Computed values

BaSWO6 (space group P3, No. 143) by DFT (r2SCAN) → static dielectric constant ε0 14